Calculated properties

When TiP-type HfP is calculated with anisotropic Eliashberg theory in r²SCAN, the anisotropic Eliashberg Tc (r2SCAN) is 0.0 K.
We ran anisotropic Eliashberg theory in r²SCAN on α′-Ag3In (Pm-3m) and found that its anisotropic Eliashberg Tc (r2SCAN) is 0.0 K.
We ran anisotropic Eliashberg theory in r²SCAN on half-Heusler MgPdSb (F-43m) and found that its anisotropic Eliashberg Tc (r2SCAN) is 0.0 K.